Q: What does DFT-HSE06 give for the (110) surface of tetragonal CrRh in P4/mmm, no. 123 (t_film = 7.4 Å) (remark: doubtful: it includes the strain energy of another functional's geometry)?
A: The E_surf is -0.76 J m-2.